Computed values

Calculations on the reaction Si-Si + H2O → Si-OH + H-Si of one molecule with one Si-Si bond in hydrogenated a-SiC containing 42 atom % H (Si₄₀C₄₄H₆₀ supercell) (at one 2.4 Å bond picked as typical, with the attacked Si bonded to 1 H, 1 C and 2 Si, and the leaving Si to 3 C and 1 Si at angles of 89°, 111° and 119° to the bond) with r2SCAN+rVV10 (remark: not checked against measurements; the glass is a bond-switching model) yield a relative energy ΔE of the reactant complex (free gas + empty glass = 0) of -0.52 eV.